When substitutional P on the C site at the (4,2) single Shockley stacking fault on the (0001) plane in hexagonal SiC (silicon carbide) [P6_3mc] (6H polytype, Zhdanov numbers counted towards the Si face, charge +1) is calculated with DFT (r2SCAN), the phosphorus Bader net charge at the nearest site to the fault plane is -2.19 e, the dNN(P), site closest to fault plane is 2.146 Å, the Bader charge of P far from the fault is -2.17 e and the shortest bond length of P in the bulk-like region away from the fault is 2.143 Å.